Simulation summary

- h-BN-like GaN with 16.7% B substitution on the cation sublattice, layers constrained to be planar, clamped to the wurtzite phase's (0001) plane at -1% biaxial strain, one quasi-random Ga40B8N48 cell: LDA (remark: not checked against measurements) energy relative to the wurtzite film 461.4 meV per formula unit
- low-density non-crystalline InGaZnO4 (mass density 4.75 g/cm³), O atom (bonded to 1 In and 2 Ga; 3.21 Å from the defect) at interstitial H (charge +1; as a hydroxyl; nearest metals In at 2.5 Å, In at 2.6 Å, In at 2.7 Å, Zn at 2.9 Å and Ga at 3.2 Å): HSE06 on r²SCAN geometries (remark: such values missed their lab check; a learned potential made the glass) quadrupole coupling C_Q of ¹⁷O 5.42 MHz
- gas-phase reaction Ru(C2H5)Cp(CO)2 → RuHCp(CO)2 + C2H4: rev-vdW-DF2//PBE0-D3(BJ) (remark: not checked against measurements) reaction enthalpy at 298 K 64.2 kJ/mol
- Ti(CH3NCH2)(N(CH3)2)2Cp adsorbed on Si-terminated TiSi(210) (axes b < c < a): r²SCAN+rVV10//rev-vdW-DF2 (remark: the same calculation in rev-vdW-DF2 missed its lab check; some starts fell apart, so it may be short-lived) formation energy (against Ti(s), CH4(g), NH3(g) and H2(g)) 9.91 eV
- cubic CSi in #216, interstitial lithium atom at an extrinsic-type stacking fault lying in the (111) plane, charge +1: HSE06 on r²SCAN geometries (remark: not checked against measurements) segregation energy (on the lowest site in or beside the fault, negative if bound, from the side of the polar fault on which the guest's energy is lower) 0.124 eV
- one Pt atom on free-standing monolayer h-BN with a four-atom hole (one N and its three neighbours) whose 6 rim atoms are replaced by O: HSE06+rVV10 on r²SCAN+rVV10 geometries (remark: the same calculation in r2SCAN+rVV10 missed its lab check) binding energy (at its deepest site, against the free atom, positive if bound) 0.85 eV, energy relative to the free atom (at the transition state for passing through) -0.14 eV, energy relative to an adatom on the pristine sheet (at its deepest site) 0.70 eV, energy relative to an adatom on the pristine sheet (at the transition state for passing through) 1.42 eV
- gaseous RhI⁺, quartet, cation of: rhodium monoiodide: B2GP-PLYP-D3(BJ)//ωB97X-D3(BJ) (remark: the doublet is spin-contaminated, so the true gap may differ much; a ground state's spin is unsure) electronic energy of the doublet relative to the quartet 0.17 eV
- gaseous Fe(CO)(NO)2, name: carbonyldinitrosyliron: binary-encounter-Bethe (BEB) theory on Hartree-Fock orbitals with an ωB97M-V threshold (remark: not checked against measurements; its ionization threshold is unsure; Hartree-Fock's electronic state may differ from DFT's; spin-contaminated) total electron-impact ionization cross section at 10 eV 0.117 Å², total electron-impact ionization cross section at 12 eV 0.401 Å², total electron-impact ionization cross section at 15 eV 1.01 Å², total electron-impact ionization cross section at 20 eV 2.32 Å², total electron-impact ionization cross section at 30 eV 5.37 Å², total electron-impact ionization cross section at 50 eV 8.66 Å²
- rhodium atom replacing platinum in a free-standing 1T-PtS2 monolayer: HSE06 (remark: such values missed their lab check) transition level above valence band (+1/0) -0.13 eV, transition level below conduction band (+1/0) 2.82 eV, transition level relative to the vacuum level (+1/0) -7.15 eV, transition level above valence band (0/-1) 0.86 eV, transition level below conduction band (0/-1) 1.83 eV, transition level relative to the vacuum level (0/-1) -6.16 eV
- wurtzite Al0.75Sc0.25N with Hf on 6.25% of the cation sites and compensating vacancies on 2.08% of the cation sites, (0001) film at -2% biaxial strain, one quasi-random Al32Sc12Hf3N48 cell: LDA (remark: the same calculation in r2SCAN+rVV10 missed its lab check) optical permittivity perpendicular to c 5.37, optical permittivity along c 5.70
- AlN(0001) with NH2 and NH3 coadsorbed in a 3:1 ratio and occupying all top-layer Al sites, band of the wag of NH2 bonded to Al (mixed with the torsion of NH2 bonded to Al; motion of the slab's own bonds; the 3rd highest in wavenumber of 3 such; 6 modes per cell), 1.0 nm² cell: r²SCAN+rVV10 (remark: not checked against measurements; the slab has an unscreened polarization field) infrared intensity (per cell, field normal to the surface) 2.9 km/mol
- the reaction Al(CH3)3Cl* → Al(CH3)2Cl* + CH3* on Al-terminated θ-CuAl2(001): RPBE//rev-vdW-DF2 (remark: the saddle has no imaginary mode on a rigid slab; an earlier saddle may be higher) activation barrier from the adsorbed reactant 0.49 eV
- a free-standing (011) film of 8 cation layers cut from polar orthorhombic (Pca21) Hf0.5Zr0.5O2, polar axis c, Hf and Zr in alternate planes, with 2 × (O replaced by 2 F) on each face per 37 Å² cell: r²SCAN+rVV10 (remark: not checked against measurements) mean bond length of F bound to 1 cation (at the polarization's positive face) 1.89 Å, mean Bader charge of F bound to 1 cation (at the polarization's positive face) -0.66 e, mean bond length of F bound to 2 cations (at the polarization's positive face) 2.16 Å, mean Bader charge of F bound to 2 cations (at the polarization's positive face) -0.79 e, mean bond length of F bound to 3 cations (at the polarization's positive face) 2.24 Å, mean Bader charge of F bound to 3 cations (at the polarization's positive face) -0.77 e
- SiH3SiH2 adsorbed on a (0001) ruthenium surface already carrying 2.5 acetylacetonate groups per square nanometer, 1.59 nm² cell, acac: acetylacetonate: r²SCAN+rVV10//rev-vdW-DF2 (remark: the same calculation in rev-vdW-DF2 missed its lab check on clean surfaces; an adsorbate has partly split) formation energy (against SiH4(g) and H2(g)) -4.04 eV
- α-Al2O3 in #167, carbon substituting for aluminum (CAl), charge -1, C3 symmetry, local vibrational mode: the only one found about its light atoms: r2SCAN (remark: its lab check passed, but had no case like this; further local modes may be missing) isotope shift of the harmonic wavenumber (¹³C in place of ¹²C at the defect's C) -28.1 cm-1
- cubic AuLiMgSn in #216, r2SCAN structure: HSE06 + Boltzmann transport with a constant relaxation time (remark: the same calculation in r2SCAN missed its lab check on Hall coefficients for a constant mean free path; the lattice has imaginary phonons at 295 K in one or more functionals) ordinary weak-field Hall coefficient at 295 K (negative if electron-like) 10.9 ×10⁻¹⁰ m³/C
- hexagonal BGe3Ta5 in #193, r2SCAN structure: r²SCAN + Boltzmann transport with a constant relaxation time (remark: this method missed its lab check on Hall coefficients for a constant mean free path; a component's sign depends on the scattering that is assumed) ordinary weak-field Hall coefficient at 295 K (negative if electron-like) (field along a) -6.32 ×10⁻¹⁰ m³/C, ordinary weak-field Hall coefficient at 295 K (negative if electron-like) (field along c) -2.65 ×10⁻¹⁰ m³/C, ordinary weak-field Hall coefficient at 295 K (negative if electron-like) (averaged over directions) -5.10 ×10⁻¹⁰ m³/C
- SiFI3 adsorbed on Si-terminated NbSi2(10-12): RPBE//rev-vdW-DF2 (remark: the same calculation in rev-vdW-DF2 missed its lab check) adsorption energy (negative if bound) 0.37 eV, formation energy (against HF(g), SiH4(g), HI(g) and H2(g)) -2.44 eV
- amorphous SiO2 surface with 4.1 OH groups per nm², band of the wag of CH2 bonded to C and N (2 modes per cell) at the reacting site after the step O-H* + O-Hf(NEtMe)3* → (O)2Hf(NEtMe)2* + HNEtMe (earlier: Hf(NEtMe)4 binds at O-H and loses NEtMe as HNEtMe), 1.5 nm² cell: r²SCAN+rVV10 (remark: one small patch, and a learned potential made the glass; the product may have lower forms) share of the named motion in the band 70 %
- reaction O2* → 2 O* on Ni/Si-terminated NiSi(010) (axes b < a < c): harmonic transition-state theory on RPBE//rev-vdW-DF2 (remark: it probably has a faster way to split; no saddle was found on the path) log10 of the forward rate constant in s⁻¹ (200 °C) 13.0, log10 of the forward rate constant in s⁻¹ (300 °C) 13.1, log10 of the forward rate constant in s⁻¹ (400 °C) 13.1, log10 of the backward rate constant in s⁻¹ (300 °C, per site at unit coverages) -20.8, log10 of the reaction probability per collision from the gas (300 °C) 0.0
- two-atom system of uncharged He and Ta in free space, lowest electronic state found, relative to the separate atoms: scalar-relativistic Hartree-Fock (remark: not checked against measurements; lacks spin-orbit coupling, which matters here) interaction energy (2 Å apart) 0.538 eV, interaction energy (2.2 Å apart) 0.429 eV, interaction energy (2.4 Å apart) 0.374 eV, interaction energy (2.6 Å apart) 0.278 eV, interaction energy (2.8 Å apart) 0.196 eV, interaction energy (3 Å apart) 0.135 eV
- an extra Mo atom in amorphous W39Si23N38, relaxed from the largest voids, mean over sites: RPBE on r²SCAN geometries (remark: not checked against measurements; a learned potential made the glass; the glass settled further at some sites) solution energy (against bulk Mo) 0.21 eV
- SiMe3(NEt2) adsorbed on bare α-MoO3(010), coverage 0.77 per nm², reacted: its Si on 1 O, rearranged, and in the adsorbate 1 Si-C bond opened and 1 C-N bond formed: r²SCAN+rVV10 (remark: not checked against measurements; electrons probably enter the slab's conduction band, so it's sensitive to the cell and method; other products may be lower) reactive adsorption energy from the gas (negative if exothermic) -2.35 eV
- rutile TiO2 with 4 Al for Ti and 2 O vacancies in 12 formula units, one quasi-random cell, stress-free, space group Pm, the ideal rutile cell's axes a ≤ b: LDA (remark: the same calculation in PBEsol on the r2SCAN+rVV10 structure missed its lab check) optical permittivity along a 5.38, optical permittivity along b 5.38, optical permittivity along c 6.07